DFT results

compound & case & theory & remark & result \\
\hline
clean α-Al2O3(0001) surface & ordered monolayer of the thiol C10H5F17S (R-SH → RS* + H*, R = 1H,1H,2H,2H-perfluorodecyl, H* on a surface anion) & optB88-vdW on rev-vdW-DF2 geometries & not checked against measurements; a small difference, which magnifies errors & reaction energy per added molecule (on going from 2.56 to 3.41 per nm², negative if favourable) -2.0 eV \\
aqueous cleavage of the B-N bond of B(OH)2-NHB(NH2)2 (a cluster model of boron nitride) by water & extra explicit H2O: 3, medium: pure water, mechanism: associative & r2SCAN-D4/SMD//B3LYP-D4 & this method missed its lab check; in ωB97M-V/SMD it lies below a neighboring minimum, so is no barrier from that side & Gibbs energy of the first transition state relative to the separated reactants (B-O forms, 25 °C) 53.6 kJ/mol \\
SiO2(101) (α-cristobalite, 4.9 single silanols/nm²) & band of the O-H stretch of hydrogen-bonded OH bonded to Si (the lower in wavenumber of 2 such; one mode per cell) at the reacting site after the step O-SiH2I* + H2O → O-SiH2(OH)* + HI (earlier: SiH2I2 binds at O-H and loses I as HI), slab model with a cell area of 1.6 nm² & r2SCAN+rVV10 & such values missed their lab check in r2SCAN+rVV10; the product may have lower forms; rough for a hydrogen-bonded group & anharmonic wavenumber (Morse estimate) 3200 cm-1 \\
the reaction CH3C(CH)(CH3)N* → CH3C(CH)CH3* + N* on Si-terminated hexagonal MoSi2(10-11) & - & rev-vdW-DF2 & this method missed its lab check & activation barrier from the adsorbed reactant 0.90 eV \\